Q: What does r2SCAN+rVV10 with HSE06 band edges give for interstitial Se (Seᵢ) in BaHgSe₂ (Pmc2₁) (remark: further charges may be stable)?
A: The zero phonon line (electron capture at charge +1) is 1.14 eV, the relaxation energy (electron capture at charge +1) is 0.34 eV, the mean phonon energy (electron capture at charge +1) is 15 meV, the lower bound on the Huang Rhys factor (electron capture at charge +1) is 22.2, the classical barrier to nonradiative capture (electron capture at charge +1) is 0.48 eV and the emission peak if radiative (electron capture at charge +1) is 0.80 eV.

Q: What does r2SCAN give for the (100) surface plane of BaGd₂O₄ (Fd3̄m) (outermost layer a half layer of Ba, subsurface 2 O)?
A: The mean surface energy is 0.94 J/m², the filled surface states above valence top is 0.22 eV, the empty surface states below conduction bottom is 0.45 eV and the mean tensile surface stress averaged over directions is 0.3 N/m.

Q: What does r2SCAN+rVV10 with HSE06 band edges give for F at the O position (FO) in In₂MoO₄(TeO₃)₂ (P2₁/c) (site 4e at 0.08 0.05 0.33)?
A: The unpaired electrons (charge +1) is 0.00, the unpaired electrons (charge 0) is 1 and the unpaired electrons (charge -1) is 0.00.

Q: What does HSE06 give for a vacant Mg site (VMg) in MgHgSe₂ (P3m1)?
A: The transition level above valence band (+2/-2) is 0.59 eV and the transition level below conduction band (+2/-2) is 0.55 eV.

Q: What does r2SCAN give for the (112̄0) surface plane of Sr₃CaIrO₆ (R3̄c) (outermost layer 2 Sr, subsurface 2 O)?
A: The tensile surface stress averaged over directions is 0.5 N/m.

Q: What does r2SCAN give for the (111) surface plane of ScZr₃N (Pm3̄m) (outermost layer a half layer of N, subsurface ScZr₃)?
A: The work function is 4.10 eV.

Q: What does HSE06 give for the (001) surface plane of Cs₃HgCl₅ (Pnma) (outermost layer Cl, subsurface Cs, from the bulk band edges)?
A: The electron affinity is 2.80 eV.

Task: estimate the r2SCAN+rVV10 with HSE06 band edges result for a vacant Se site (VSe) in 3R-tungsten diselenide (site 3a at 0 0 0.25, in the growth that favours it most).
Answer: formation energy with Fermi level in mid gap 2.13 eV

Task: estimate the r2SCAN result for hole self-trapping in strontium orthogermanate (Sr₂GeO₄) (P2₁/c).
Answer: trapping energy 1.14 eV, level above valence band 2.65 eV and distortion energy 1.51 eV

Q: What does HSE06 give for a Si–Al defect pair (SiIn–AlIn) in bixbyite indium oxide?
A: The transition level above valence band (+2/+1) is 0.76 eV and the transition level below conduction band (+2/+1) is 1.85 eV.

Task: estimate the r2SCAN result for the (101) surface plane of Pr₅GeSi₂ (I4/mcm) (outermost layer Pr, subsurface Pr and Si).
Answer: work function 2.70 eV

Task: estimate the r2SCAN with HSE06 band edges result for F on O's site in ferroelectric LiNbO3 (R3c) (remark: further charges may be stable).
Answer: unpaired electrons (charge +1) 0.00 and unpaired electrons (charge 0) 1

Q: What does r2SCAN give for a F–F defect pair (FO–FO) in alpha-alumina (R3̄c)?
A: The transition level above valence band (+2/0) is 5.88 eV and the transition level above valence band (0/-2) is 6.96 eV.

Q: What does r2SCAN+rVV10 give for the (001) surface of Ca4Sb2S (I-42d) (ending in half a plane of S over 2 Ca, from the bulk band edges)?
A: The electron affinity is 2.24 eV.

Task: estimate the r2SCAN with HSE06 band edges result for Si at the N position (SiN) in β-strontium cyanamide (remark: further charges may be stable).
Answer: unpaired electrons (charge +3) 0.00, unpaired electrons (charge +1) 0.00, unpaired electrons (charge 0) 1 and unpaired electrons (charge -1) 0.00

Q: What does r2SCAN with HSE06 band edges give for a Ga-on-Bi antisite defect (GaBi) in Bi₃Ga₅O₁₂ (Ia3̄d) (remark: further charges may be stable)?
A: The transition level above valence band (0/-2) is 3.22 eV and the transition level below conduction band (0/-2) is 1.19 eV.

Q: What does r2SCAN+rVV10 give for C3H6BiN9O (P21/c)?
A: The exfoliation energy is 13.8 meV/Å², the exfoliation energy is 12 meV/atom and the layer ionisation energy is 5.40 eV.

Q: What does HSE06 give for C on As's site in MgAs2 (I4122)?
A: The transition level above valence band (+1/0) is 0.39 eV, the transition level below conduction band (+1/0) is 1.10 eV, the transition level above valence band (0/-1) is 0.53 eV and the transition level below conduction band (0/-1) is 0.96 eV.

Q: What does DD-RSH-CAM give for a vacant O site (VO) in Zn₃Mo₂O₉ (P2₁/m) (site 2e at 0.34 0.25 0.74) (remark: further charges may be stable)?
A: The transition level above valence band (+2/0) is 3.96 eV, the transition level below conduction band (+2/0) is 2.57 eV, the transition level above valence band (0/-1) is 5.13 eV and the transition level below conduction band (0/-1) is 1.40 eV.

Task: estimate the r2SCAN result for the (100) surface plane of SrAg₂Al₅ (Immm) (outermost layer SrAg₂Al₅, subsurface SrAg₂Al₅).
Answer: surface energy 0.96 J/m²

Task: estimate the r2SCAN+rVV10 with HSE06 band edges result for N at the O position (N_O) in AgVO₃·H₂O (Pnma) (site 4c at 0.12 0.25 0.95).
Answer: transition level above valence band (0/-1) 1.47 eV and transition level below conduction band (0/-1) 1.87 eV

Task: estimate the r2SCAN result for the (01-15) surface of BaSr2V2O8 (R-3m) (ending in 3 O over O, from the bulk band edges).
Answer: electron affinity 2.78 eV

Task: estimate the r2SCAN result for a S–Fe defect pair (SO–FeGa) in β-gallium oxide (C2/m) (remark: Fe_Ga–S_O(+4) may not be converged).
Answer: transition level above valence band (+4/+2) 0.30 eV

Task: estimate the r2SCAN with HSE06 band edges result for Gd at the Ce position (GdCe) in CeHf₃O₈ (P1).
Answer: unpaired electrons outside 4f shells (charge +1) 0.00, unpaired electrons outside 4f shells (charge 0) 1 and unpaired electrons outside 4f shells (charge -1) 0.00